Computed values

Mo₃S₃Se₂Te (P3m1, #156), neutral Mo vacancy (VMo) (next to 6 S), vs. pure elements, 36 atoms/cell | BEEF-vdW (remark: doubtful: it includes the strain energy of another functional's geometry) | defect formation enthalpy ΔH_f: 6.08 eV
TiCoPdGa (I-4m2, #119), neutral antisite Ti on the Pd sublattice (TiPd), vs. pure elements, 32 atoms/cell | PBEsol | defect formation enthalpy ΔH_f: 0.87 eV
Hf2Zr2TaS10 (P-3m1), neutral Zr vacancy, 45-atom cell, from the pure elements | optB88-vdW (remark: doubtful: it includes the strain energy of another functional's geometry) | defect formation enthalpy ΔH_f: 9.17 eV
Ga₅As₄Sb (I-4m2, #119), neutral antisite Sb on the Ga sublattice (SbGa) (site 2 of 3), vs. pure elements, 30 atoms/cell | LDA (remark: doubtful: it includes the strain energy of another functional's geometry) | defect formation enthalpy ΔH_f: 2.21 eV
In₂Au₄SbBi (I4/mmm, #139), neutral In vacancy (VIn), vs. pure elements, 32 atoms/cell | r2SCAN | defect formation enthalpy ΔH_f: 1.23 eV
La4CuZn (P4/mmm), neutral La-on-Cu antisite, 24-atom cell, from the pure elements | SG4 (remark: doubtful: it includes the strain energy of another functional's geometry) | defect formation enthalpy ΔH_f: 0.42 eV
TaNb₇P₈ (Cmm2, #35), neutral Nb vacancy (VNb) (site 1 of 4), vs. pure elements, 32 atoms/cell | r2SCAN+SOC (remark: doubtful: it includes the strain energy of another functional's geometry) | defect formation enthalpy ΔH_f: 4.74 eV
Ta₃Mo₅ (R3m, #160), neutral antisite Ta on the Mo sublattice (TaMo) (site 1 of 5), 32-atom supercell, Ta-rich conditions | LDA (remark: doubtful: it includes the strain energy of another functional's geometry) | defect formation enthalpy ΔH_f: -0.65 eV
SrAu₄Sb (F-43m, #216), neutral antisite Sb on the Au sublattice (SbAu), vs. pure elements, 24 atoms/cell | LAK (remark: doubtful: it includes the strain energy of another functional's geometry) | defect formation enthalpy ΔH_f: 1.13 eV
BaIr₂ (P4₃32, #212), neutral Ir vacancy (VIr), 24-atom supercell, Ir-rich conditions | MACE-MPA-0 (machine-learned potential) | defect formation enthalpy ΔH_f: 1.33 eV
Ti₃Ta₂NbRu₆ (I4mm, #107), neutral Ti vacancy (VTi) (site 3 of 3), vs. pure elements, 24 atoms/cell | r2SCAN-L (remark: doubtful: it includes the strain energy of another functional's geometry) | defect formation enthalpy ΔH_f: 1.63 eV
KBa₂TlI₆ (R3, #146), neutral Ba vacancy (VBa) (site 1 of 2), vs. pure elements, 30 atoms/cell | r2SCAN | defect formation enthalpy ΔH_f: 7.47 eV
In₈P₆AsSb (Amm2, #38), neutral In vacancy (VIn) (next to 4 P), vs. pure elements, 32 atoms/cell | MACE-MPA-0 (machine-learned potential) | defect formation enthalpy ΔH_f: 2.62 eV
K2AgCuF6 (I4/mmm), neutral K vacancy, 30-atom cell, from the pure elements | HSE06 (remark: doubtful: it includes the strain energy of another functional's geometry) | defect formation enthalpy ΔH_f: 4.20 eV
MgSc₂Br₆ (C2/m, #12), neutral Sc vacancy (VSc), vs. pure elements, 27 atoms/cell | r2SCAN-L (remark: doubtful: it includes the strain energy of another functional's geometry) | defect formation enthalpy ΔH_f: 0.12 eV
Sc₅Ge₃ (Fmmm, #69), neutral Ge vacancy (VGe) (9-fold site), 32-atom supercell, Ge-rich conditions | HSE06 (remark: doubtful: it includes the strain energy of another functional's geometry) | defect formation enthalpy ΔH_f: 3.03 eV
TiVW4N6 (Pm), neutral C interstitial, 24-atom cell, from the pure elements | PET-OMat-S (machine-learned potential) | defect formation enthalpy ΔH_f: 4.88 eV
SnGe7Si4 (Pm), neutral Si-on-Ge antisite (site 1 of 7), 24-atom cell, from the pure elements | r2SCAN | defect formation enthalpy ΔH_f: 0.07 eV
Sc3Se (P1), neutral C interstitial, 32-atom cell, Sc-rich | PET-OMat-S (machine-learned potential) | defect formation enthalpy ΔH_f: -0.37 eV
Cu₃Zn (C2/m, #12), neutral Cu vacancy (VCu) (site 2 of 3), 32-atom supercell, Zn-rich conditions | PET-MAD-S 1.6 (machine-learned potential) | defect formation enthalpy ΔH_f: 0.91 eV
VHf₂TaC₄ (R-3m, #166), neutral interstitial N (Nᵢ), vs. pure elements, 32 atoms/cell | HSE06 (remark: doubtful: it includes the strain energy of another functional's geometry) | defect formation enthalpy ΔH_f: 2.21 eV
AgCu3In (P-1), neutral In-on-Cu antisite (site 4 of 4), 30-atom cell, from the pure elements | r2SCAN+SOC (remark: doubtful: it includes the strain energy of another functional's geometry) | defect formation enthalpy ΔH_f: 0.31 eV
SrSnGeO₅ (C2/c, #15), neutral interstitial H (Hᵢ), vs. pure elements, 32 atoms/cell | MACE-MPA-0 (machine-learned potential) | defect formation enthalpy ΔH_f: -0.02 eV
Ba2Pd4AuSb3 (P-4m2), neutral Pd vacancy (site 1 of 3), 30-atom cell, from the pure elements | vdW-DF2 (remark: doubtful: it includes the strain energy of another functional's geometry) | defect formation enthalpy ΔH_f: 0.32 eV